DFT results

We ran MACE-MPA-0 (machine-learned potential) on a (100)-oriented surface of monoclinic Sc5Fe in C2/m, #12 (film 15.3 angstroms in thickness) and found that its surface energy σ is 0.83 J/m^2.
We ran r2SCAN on a (010)-oriented surface of orthorhombic KTlCdSnTe4 in I222, #23 (film 4.2 angstroms in thickness) and found that its surface energy σ is 0.21 J/m^2.
We ran r2SCAN on a (110)-oriented surface of monoclinic Ti3TaNb in C2/m, #12 (film 9.6 angstroms in thickness) and found that its surface energy σ is 2.20 J/m^2.
When a (010)-oriented surface of monoclinic FrAsH in C2/m, #12 (film 8.6 angstroms in thickness) is calculated with r2SCAN+SOC (remark: doubtful: it includes the strain energy of another functional's geometry), the surface energy σ is 0.38 J/m^2.
We ran PBEsol on a (0001)-oriented surface of hexagonal Mg3La in P6_3/mmc, #194 (film 10.5 angstroms in thickness) and found that its surface energy σ is 0.80 J/m^2.
When a (110)-oriented surface of cubic IrRhAl2 in Fm-3m, #225 (film 6.3 angstroms in thickness) is calculated with r2SCAN, the surface energy σ is 2.11 J/m^2.
We ran LDA on a (001)-oriented surface of tetragonal MgS in P4_2/mnm, #136 (film 10.2 angstroms in thickness) and found that its surface energy σ is 0.82 J/m^2.
When a (001)-oriented surface of tetragonal AuInTe2 in I-42m, #121 (film 13.8 angstroms in thickness) is calculated with MACE-MPA-0+D3(BJ) (machine-learned potential), the surface energy σ is 0.26 J/m^2.
When a (101)-oriented surface of tetragonal PtAl4Ge in P4/mmm, #123 (film 13.8 angstroms in thickness) is calculated with r2SCAN, the surface energy σ is 0.96 J/m^2.
When a (100)-oriented surface of monoclinic MgPt2Si2 in C2/m, #12 (film 9.9 angstroms in thickness) is calculated with rVV10 (remark: doubtful: it includes the strain energy of another functional's geometry), the surface energy σ is 1.35 J/m^2.
We ran r2SCAN+D3(BJ)-ATM on a (001)-oriented surface of orthorhombic Ti3SiC in Pnma, #62 (film 11.8 angstroms in thickness) and found that its surface energy σ is 2.77 J/m^2.
When a (100)-oriented surface of tetragonal Mg5STe4 in I-4m2, #119 (film 6.7 angstroms in thickness) is calculated with PBEsol (remark: doubtful: the cells may differ in a second way, such as a distortion that only some of them made, so their differences needn't come from the stated change), the surface energy σ is 0.41 J/m^2.
We ran MEAM (force field) on a (110)-oriented surface of tetragonal MnCo4 in I4/m, #87 (film 7.7 angstroms in thickness) and found that its surface energy σ is 1.99 J/m^2.
We ran r2SCAN+rVV10 on the (010) surface of Pb4O2SBr2 in C2/m (4.1 Å film) and found that its surface energy σ is 0.41 J/m^2.
When a (11-20)-oriented surface of rhombohedral Ag6Cu in R-3, #148 (film 3.7 angstroms in thickness) is calculated with EAM (force field), the surface energy σ is 1.23 J/m^2.
When a (110)-oriented surface of cubic Ba2PoMnO6 in Fm-3m, #225 (film 11.6 angstroms in thickness) is calculated with r2SCAN (remark: not the ground state), the surface energy σ is 1.12 J/m^2.
We ran PBEsol on a (110)-oriented surface of tetragonal MoRhPt in I4mm, #107 (film 9.7 angstroms in thickness) and found that its surface energy σ is 2.93 J/m^2.
When a (10-10)-oriented surface of trigonal KCrS2 in P-3m1, #164 (film 6.2 angstroms in thickness) is calculated with PBEsol, the surface energy σ is 0.53 J/m^2.
When a (0001)-oriented surface of rhombohedral Sc3S2 in R-3c, #167 (film 11.7 angstroms in thickness) is calculated with LDA (remark: doubtful: it includes the strain energy of another functional's geometry), the surface energy σ is 1.38 J/m^2.
When the (110) surface of Ca4Ga2N in I41/amd (8.4 Å film) is calculated with PET-OMAD-S (machine-learned potential), the surface energy σ is 0.77 J/m^2.
We ran PET-OMat-S (machine-learned potential) on a (10-10)-oriented surface of hexagonal Ta2IrAl3 in P6_3/mmc, #194 (film 4.4 angstroms in thickness) and found that its surface energy σ is 1.82 J/m^2.
When a (11-20)-oriented surface of rhombohedral Mg2STe in R3m, #160 (film 12.8 angstroms in thickness) is calculated with HSE06, the surface energy σ is 0.31 J/m^2.
We ran PET-OMat-S (machine-learned potential) on a (110)-oriented surface of cubic Mn3Co in Fm-3m, #225 (film 6.0 angstroms in thickness) and found that its surface energy σ is 2.33 J/m^2.
When a (100)-oriented surface of tetragonal LaRuSn3 in I4mm, #107 (film 4.7 angstroms in thickness) is calculated with LDA (remark: doubtful: it includes the strain energy of another functional's geometry), the surface energy σ is 1.08 J/m^2.
We ran PBEsol on a (101)-oriented surface of tetragonal V5Cr4Ni in P4/mmm, #123 (film 5.7 angstroms in thickness) and found that its surface energy σ is 3.37 J/m^2.
We ran MS1 on a (11-20)-oriented surface of rhombohedral Mg2Zn3S3Te2 in R3m, #160 (film 4.1 angstroms in thickness) (remark: doubtful: it includes the strain energy of another functional's geometry) and found that its surface energy σ is 0.30 J/m^2.
When a (110)-oriented surface of triclinic LiCdBO3 in P-1, #2 (film 4.4 angstroms in thickness) is calculated with PBEsol, the surface energy σ is 0.78 J/m^2.
When a (11-20)-oriented surface of trigonal RuCu2Al6 in P-3m1, #164 (film 8.1 angstroms in thickness) is calculated with r2SCAN+SOC (remark: doubtful: it includes the strain energy of another functional's geometry), the surface energy σ is 1.47 J/m^2.
We ran r2SCAN+rVV10 on the (001) surface of NbNiAs in Pnma (3.6 Å film) and found that its surface energy σ is 1.98 J/m^2.
When the (010) surface of Sr2IrAuIn4 in Amm2 (9.0 Å film) is calculated with HSE06 (remark: doubtful: it includes the strain energy of another functional's geometry), the surface energy σ is 0.91 J/m^2.
We ran r2SCAN on a (110)-oriented surface of tetragonal TiRh5Ga4 in P4/mmm, #123 (film 8.3 angstroms in thickness) and found that its surface energy σ is 1.58 J/m^2.
We ran PET-MAD-S 1.6 (machine-learned potential) on a (110)-oriented surface of monoclinic ScPdIn2 in C2/m, #12 (film 9.0 angstroms in thickness) and found that its surface energy σ is 1.05 J/m^2.